Computed values

Within r2SCAN+rVV10, MoO2Br2 adsorbed on a full inhibitor layer of aniline (bound by aniline + OH* → C6H6N* + H2O; 4.5 per nm²) on amorphous Al2O3 with 7.2 OH per nm² (1.11 nm² cell) (remark: one patch of a glass that a learned potential made; the slab has a lower form) is found to have a closest Mo···H contact, Mo of the molecule to H of an inhibitor of 3.21 Å, a h(Mo) of the precursor above the uppermost heavy atom of the unperturbed layer of 2.5 Å and a net Bader charge of the adsorbed molecule of -0.03 e. Within r2SCAN+rVV10, MoCl5 adsorbed on a full inhibitor layer of ethanol (bound by EtOH → C2H5O* + ½ H2; 6.7 per nm²) on clean W(110) surface (simulation cell cross-section 1.48 nm²) (remark: the adsorbed precursor is ionized, so this holds only at about one per cell) is found to have a closest Mo···H contact, Mo of the molecule to H of an inhibitor of 2.92 Å, a h(Mo) of the precursor above the uppermost heavy atom of the unperturbed layer of 2.3 Å and a net Bader charge of the adsorbed molecule of -0.87 e. Within r2SCAN+rVV10, Mo(C6H6)2 adsorbed on a full inhibitor layer of acetic acid (bound by AcOH → C2H3O2* + ½ H2; 5.6 per nm²) on pristine TiN(100) (simulation cell cross-section 1.78 nm²) is found to have a closest Mo···H contact, Mo of the molecule to H of an inhibitor of 3.24 Å, a h(Mo) of the precursor above the uppermost heavy atom of the unperturbed layer of 2.9 Å and a net Bader charge of the adsorbed molecule of 0.06 e.